Calculations on Tl₂Ni(SeO₄)₂·6H₂O [#14] with r2SCAN+U yield a field gradient Vzz (Tl) of -3.81 ×10²¹ V/m², a field gradient's asymmetry (Tl) of 0.80, a field gradient Vzz (Ni) of -2.53 ×10²¹ V/m², a field gradient's asymmetry (Ni) of 0.30, a quadrupole coupling size (Ni) of 9.89 MHz and a highest NQR line (Ni) of 5.02 MHz. Calculations on C2H2Cl2N2PbS2 [P212121] with r2SCAN+rVV10 shifted to the HSE06 gap yield a refractive index at 589 nm (along a) of 2.05, a refractive index at 589 nm (along b) of 2.20 and a refractive index at 589 nm (along c) of 2.30.